[HSE06] MnEuSbF [P4/nmm]: calculated minimum direct band gap = 1.37 eV
[r2SCAN] V-Re compound V13Re2 [P-1], (1 1 -2)-oriented surface: electron work function = 4.7 eV
[r2SCAN] Mg6Ge2Si(0 0 1) [Immm]: surface energy σ = 0.9 J/m2
[G₀W₀@r2SCAN (with r2SCAN's spin-orbit coupling added)] Mg2ZnTe3 [Imm2]: calculated G0W0+SOC direct band gap = 3.22 eV, calculated Eg,dir − Eg (G0W0+SOC) = 0.00 eV
[r2SCAN+rVV10] alpha-ZnCl2(1 0 0): surface energy σ = 0.4 J/m2
[r2SCAN] scheelite-type VLuO4(2 1 1): surface energy σ = 1.1 J/m2
[HSE06] double perovskite Ca2MnReO6 [P21/c]: calculated minimum direct band gap = 1.45 eV
[r2SCAN] La-Cu-Ga compound La3Cu4Ga4 [Immm]: enthalpy of formation = -0.5 eV/atom
[phonons at Γ and the response to a field (r2SCAN+rVV10)] wurtzite-stannite MgCu2SiS4: static permittivity entered in the AMSET transport calculation = 8.0, effective polar optical phonon energy ħω_po = 46 meV
[r2SCAN+U] barium titanium oxide (Ba2Ti6O13) [C2/m]: largest atom-resolved magnetic moment = 0.48 μ_B, μ0M = 0.00 T, energetic preference for ferromagnetism over the lowest-lying alternative ordering = -62 meV per magnetic atom
[r2SCAN] Ni3PdSi4 [P21/m]: B0 = 176 GPa
[PBEsol, with HSE06's band energies] CaGe4O9 [C2]: percentage of n-type resistivity due to acoustic-phonon scattering, rounded to the nearest 5% = 10 %, momentum relaxation time τm of electrons = 17 fs, best-axis electron mobility from a full-matrix-element calculation = 90 cm2/V·s, absolute value of the Seebeck coefficient S at n = 10¹⁸ cm⁻³ (n-type, same model) = 320 μV/K, m*_DOS (electrons, HSE06 bands) = 0.36 m_e, product of the electron mobility and the 3/2 power of the relative DOS effective mass = 18 cm2/V·s
[linear response in PBEsol] Zr-Pd-Zn compound Zr6PdZn [Pm-3]: electron-phonon coupling strength = 0.94
[r2SCAN] scandium gold oxide (Sc3AuO) [Imma], (0 3 1)-oriented surface: electron work function = 3.6 eV
[r2SCAN] Y-Co-Al compound YCoAl2 [Cmcm]: London magnetic penetration depth of the defect-free crystal (r2SCAN plus any SOC correction) = 64 nm, intrinsic coherence length ξ0 (r²SCAN, SOC-corrected where applicable) = 483 nm, r2SCAN λ⟨ω²⟩ with spin-orbit correction where applied = 241 meV², r2SCAN logarithmically averaged phonon energy ħω_log, with the spin-orbit coupling correction if any = 19.2 meV
[AMSET without the carriers' screening of phonons (r2SCAN's bands fitted to HSE06's, with spin-orbit coupling)] Al2Cu2Te3Se [C2]: AMSET hole drift mobility at T = 600 K = 54 cm2/V·s, (S²σ)_max for hole doping (AMSET, T = 600 K) = 20.2 μW/(cm K²), S (AMSET, p = 10¹⁹ cm⁻³, T = 600 K) = 381 μV/K, maximum p-type thermoelectric figure of merit at 600 K (assumed κL) = 0.73, μh (AMSET, 600 K, second-best axis) = 49 cm2/V·s, intrinsic hole–polar-phonon scattering rate at 600 K = 49.4 per ps
[r2SCAN] rock-salt LaP [Fm-3m]: ρ = 5.04 g/cc, formation energy ΔEcp relative to the most competing phases = -236 meV per atom, atomization energy per atom = 5.49 eV/atom; vs experiment: density 5.18 g/cm³ (cubic), cohesive energy 1050 kJ/mol (heats of formation)
[Meep, on r2SCAN] magnesium gallium oxide (Mg6GaO8) [Fm-3m]: wire grid polarizer contrast ratio at 248 nm = 0.0 dB, wire-grid transmittance T at λ = 248 nm = 99 %
[Meep, on r2SCAN] samarium copper antimonide (SmCuSb2) [P4/nmm]: wire grid polarizer contrast ratio at 365 nm = 33.5 dB, wire-grid transmittance T at λ = 365 nm = 66 %
[r2SCAN+D4] Bi2O2BrCl [P4mm]: ρ = 7.85 g/cc, formation energy ΔEcp relative to the most competing phases = 2 meV per atom
[r2SCAN] hafnium zirconium nitride (HfZr2N) [Immm]: enthalpy of formation = -1.0 eV/atom
[r2SCAN] potassium nickel phosphide (KNi4P2) [R-3m]: ρ = 5.23 g/cc, formation energy ΔEcp relative to the most competing phases = 58 meV per atom, atomization energy per atom = 4.19 eV/atom, density of states at the Fermi level = 0.57 per eV per atom
[HSE06] copper chromium selenide (CuCrSe2) [R3m]: phonon mean free path at 50% cumulative lattice thermal conductivity at room temperature (BTE, HSE06) = 44.8 nm, four-phonon scattering fraction for heat-carrying phonons at room temperature (BTE, HSE06) = 17.0 %
[r2SCAN+rVV10] Pr3SbTe2 [C2/m]: B0 = 61 GPa
[r2SCAN] Mn-Co-Al compound Mn2Co3Al [Cmmm]: shear modulus G = 124 GPa, elastic modulus = 308 GPa
[AMSET without the carriers' screening of phonons (r2SCAN's bands fitted to HSE06's, with spin-orbit coupling)] SrCaSn [Pnma]: Fröhlich scattering fraction for electrons in the impurity-free crystal at 600 K = 95 %, best-to-worst-axis S²σ ratio at 600 K from AMSET, at the electron concentration that maximizes the best-axis S²σ = 2.6, AMSET power factor at 600 K and optimal electron doping along the most favourable axis = 20.8 μW/(cm K²), electrical conductivity at an electron concentration of 10¹⁹ cm⁻³ and 600 K (AMSET) = 89 S/cm, electron mobility at n = 10¹⁹ cm⁻³ and 600 K (AMSET) = 55 cm2/V·s
[r2SCAN] zirconium lead carbide (Zr4PbC3) [R-3m]: shear modulus G = 92 GPa, elastic modulus = 231 GPa
[r2SCAN] Ba-Zn-Sn compound BaZnSn [P63/mmc]: width of the photon-energy range with indefinite permittivity = 0.00 eV, C* value in CIELAB colour space = 11, CIE 1976 lightness (L*) = 69, redness (a*) = 11, b* = 0.0, minimum plasma energy over polarizations = 0.91 eV
[r2SCAN] tantalum vanadium silicide (Ta2V3Si) [P63/mmc], (20-21)-oriented surface: surface energy σ = 2.8 J/m2
[r2SCAN+rVV10] calcium bismuth oxide (CaBi2O4) [C2/m]: calculated VBM–CBM gap = 2.1 eV
[r2SCAN] LaPt2B2C [I4/mmm], (110) surface: electron work function = 4.0 eV
[Boltzmann equation in r2SCAN+U] sodium gadolinium copper oxide (NaGdCu6O8) [Pm-3]: mode-averaged phonon linewidth normalized by frequency at room temperature in r2SCAN with a Hubbard U correction = 1.4 %